bare Mo(110) versus chlorinated monoclinic HfO2(-111), with 2.3 terminal Cl and 6.9 bridging Cl per nm², initial uptake of MoO2Cl2 with no inhibitor, precursor at 10 Pa
functional: transition-state theory on rev-vdW-DF2//r2SCAN+rVV10 (no better than guessing on published processes)
remark: this method missed its lab check on sticking probabilities; first steps on ideal surfaces, not a film's selectivity; the limits are for a further step that takes 1 s or no time; this approach missed its lab check on selectivity; uptake on Mo(110) may be too high
lower limit of log10 of the uptake rate on Mo(110) over that on chlorinated HfO2 (250 °C): 8.8
lower limit of log10 of the uptake rate on Mo(110) over that on chlorinated HfO2 (400 °C): 8.0
lower limit of log10 of the uptake rate on Mo(110) over that on chlorinated HfO2 (550 °C): 7.4
upper limit of log10 of the uptake rate on Mo(110) over that on chlorinated HfO2 (250 °C): 15.2
upper limit of log10 of the uptake rate on Mo(110) over that on chlorinated HfO2 (400 °C): 15.6
upper limit of log10 of the uptake rate on Mo(110) over that on chlorinated HfO2 (550 °C): 15.9